crystal	symmetry	method	result
Hf2AuGa3	Cm, monoclinic	r2SCAN meta-GGA	states at Fermi level with spin-orbit coupling 0.40 per eV per atom
CaNi2Si3	C2/m, monoclinic	r2SCAN meta-GGA	volume 15 Å³/atom
Ti4AuGeN2	P-6m2	r2SCAN meta-GGA	interband ε2 (0.5 eV) 67; interband ε2 (0.75 eV) 49; interband ε2 (1 eV) 59; interband ε2 (1.25 eV) 36; interband ε2 (1.5 eV) 28; interband ε2 (2 eV) 19
Sc2RhGa5	I4/mmm	r2SCAN meta-GGA	field gradient Vzz (Sc) -1.63 ×10²¹ V/m²; field gradient's asymmetry (Sc) 0.01; quadrupole coupling size (Sc) 8.68 MHz; highest NQR line (Sc) 1.86 MHz
Hf3IrAl3Si2	P-62m, hexagonal	r2SCAN meta-GGA	quadrupole coupling size (Al) 7.40 MHz; highest NQR line (Al) 2.06 MHz; field gradient Vzz (Si) -2.07 ×10²¹ V/m²; field gradient's asymmetry (Si) 0.00
Sr2Mg5Ag5	Pmmm, orthorhombic	r2SCAN meta-GGA	elastic constant (C11) 83.7 GPa; elastic constant (C12) 34.1 GPa; elastic constant (C13) 40.8 GPa; elastic constant (C22) 66.4 GPa; elastic constant (C23) 28.3 GPa; elastic constant (C33) 69.8 GPa
ScMn2Ni9	P4/mmm, tetragonal	r2SCAN meta-GGA	magnetisation 0.96 T; spin polarisation at Fermi level -13 %
SrVCoAs2	I-4m2	r2SCAN meta-GGA	states at the Fermi level per eV per atom of its element (Sr 4d) 0.039; states at the Fermi level per eV per atom of its element (V 3d) 0.98; states at the Fermi level per eV per atom of its element (Co 3d) 1.01; states at the Fermi level per eV per atom of its element (As 4s) 0.007; states at the Fermi level per eV per atom of its element (As 4p) 0.064